## La2CuBr [R-3m, rhombohedral]
r²SCAN results
largest local moment: 0.19 Bohr magnetons
magnetisation μ0M: 0.05 T
abs((N_↑ − N_↓)/(N_↑ + N_↓)) at EF: 38 %
energy of the lowest non-ferromagnetic order relative to the ferromagnetic state: 0.0 meV per magnetic atom

## Cs4ZnSbCl3 [P3m1, trigonal]
r²SCAN+rVV10 results
net magnetization: 0.00 Bohr magnetons per atom